According to DFT (PBE), Pb2TiNbO6 (P4/mmm) has a density of 8.281 g/cm³, an average nearest-neighbor distance ⟨dNN⟩ of 2.157 Å, an a of 4.027 Å, a lattice parameter c of 8.051 Å and an avg. NN distance at the Pb site (12 neighbors) of 2.850 Å.